Relaxed structures from a DFT study of MoO2Cl2 adsorbed on bare Nb(110)

They can include metastable forms and reference structures, such as a clean host or a free molecule. Learned potentials proposed many of the starting structures, and made any amorphous part.

A slab (Cl2MoNb64O2), relaxed in rev-vdW-DF2 with the first 32 atoms held:
69
Lattice="11.4062 0 0 -3.8021 10.7539 0 0 0 27.9888" pbc="T T F"
Nb 0.951 1.345 4.998
Nb 3.803 1.345 4.998
Nb 6.653 1.345 4.998
Nb 9.505 1.345 4.998
Nb 0 4.032 4.998
Nb 2.852 4.032 4.998
Nb 5.703 4.032 4.998
Nb 8.555 4.032 4.998
Nb -0.951 6.721 4.998
Nb 1.901 6.721 4.998
Nb 4.753 6.721 4.998
Nb 7.604 6.721 4.998
Nb -1.901 9.409 4.998
Nb 0.951 9.409 4.998
Nb 3.803 9.409 4.998
Nb 6.653 9.409 4.998
Nb 0 0 7.326
Nb 2.852 0 7.326
Nb 5.703 0 7.326
Nb 8.555 0 7.326
Nb -0.951 2.688 7.326
Nb 1.901 2.688 7.326
Nb 4.753 2.688 7.326
Nb 7.604 2.688 7.326
Nb -1.901 5.377 7.326
Nb 0.951 5.377 7.326
Nb 3.803 5.377 7.326
Nb 6.653 5.377 7.326
Nb -2.852 8.066 7.326
Nb 0 8.066 7.326
Nb 2.852 8.066 7.326
Nb 5.703 8.066 7.326
Nb 6.657 1.352 9.646
Nb 2.857 4.038 9.645
Nb 5.698 4.026 9.627
Nb -0.935 6.69 9.648
Nb 7.584 6.693 9.605
Nb -1.886 9.431 9.602
Nb 6.619 9.414 9.648
Nb 3.804 1.348 9.68
Nb 0.937 1.362 9.701
Nb 9.495 1.356 9.682
Nb -0.006 4.022 9.69
Nb 8.557 4.038 9.67
Nb 1.915 6.715 9.681
Nb 4.757 6.725 9.669
Nb 0.972 9.402 9.701
Nb 3.794 9.4 9.69
Nb 8.518 8.012 11.745
Nb 2.86 0.011 11.947
Nb 8.435 0.068 11.906
Nb 4.762 2.705 11.875
Nb 7.589 2.736 11.891
Nb 1.054 5.287 11.905
Nb 3.851 5.378 11.891
Nb 6.645 5.367 11.853
Nb 1.867 2.706 11.964
Nb 10.363 2.755 11.959
Nb -1.852 5.459 12.045
Nb 0.021 7.949 12.006
Nb 2.946 7.999 11.96
Nb 5.764 8.138 12.045
Nb 1.93 10.728 11.963
Nb 7.488 10.734 12.006
O -1.547 7.234 13.297
O 7.336 9.018 13.297
Mo -2.008 9.258 13.695
Cl 1.301 1.003 14.01
Cl 0.513 9.626 14.009

A slab (Cl2MoNb64O2), relaxed in vdW-DF2 with the first 32 atoms held:
69
Lattice="11.7131 0 0 -3.9044 11.0433 0 0 0 28.742" pbc="T T F"
Nb 0.976 1.381 5.133
Nb 3.905 1.381 5.133
Nb 6.832 1.381 5.133
Nb 9.761 1.381 5.133
Nb 0 4.141 5.133
Nb 2.929 4.141 5.133
Nb 5.856 4.141 5.133
Nb 8.785 4.141 5.133
Nb -0.976 6.902 5.133
Nb 1.952 6.902 5.133
Nb 4.881 6.902 5.133
Nb 7.809 6.902 5.133
Nb -1.952 9.662 5.133
Nb 0.976 9.662 5.133
Nb 3.905 9.662 5.133
Nb 6.832 9.662 5.133
Nb 0 0 7.523
Nb 2.929 0 7.523
Nb 5.856 0 7.523
Nb 8.785 0 7.523
Nb -0.976 2.76 7.523
Nb 1.952 2.76 7.523
Nb 4.881 2.76 7.523
Nb 7.809 2.76 7.523
Nb -1.952 5.521 7.523
Nb 0.976 5.521 7.523
Nb 3.905 5.521 7.523
Nb 6.832 5.521 7.523
Nb -2.929 8.283 7.523
Nb 0 8.283 7.523
Nb 2.929 8.283 7.523
Nb 5.856 8.283 7.523
Nb 3.907 1.385 9.932
Nb 6.832 1.389 9.902
Nb 9.748 1.396 9.938
Nb -0.005 4.13 9.946
Nb 2.937 4.143 9.902
Nb 5.85 4.133 9.881
Nb 8.784 4.149 9.928
Nb -0.962 6.872 9.909
Nb 1.971 6.895 9.936
Nb 4.888 6.904 9.927
Nb 7.786 6.871 9.858
Nb -1.937 9.684 9.853
Nb 3.895 9.654 9.947
Nb 6.8 9.666 9.91
Nb 0.965 1.4 9.963
Nb 0.999 9.658 9.963
Nb 8.756 8.241 12.055
Nb 8.655 0.077 12.205
Nb 4.885 2.77 12.183
Nb 7.788 2.812 12.199
Nb 1.092 5.426 12.205
Nb 3.958 5.519 12.199
Nb 6.831 5.52 12.152
Nb -0.982 11.033 12.249
Nb 1.925 2.775 12.284
Nb 10.638 2.839 12.261
Nb 0.041 8.152 12.309
Nb 3.035 8.214 12.261
Nb 1.977 11.023 12.284
Nb 7.673 11.037 12.309
Nb -1.901 5.614 12.358
Nb 5.927 8.36 12.358
O -1.56 7.444 13.61
O 7.539 9.292 13.61
Mo -2.054 9.518 14.06
Cl 1.298 1.059 14.455
Cl 0.567 9.859 14.454
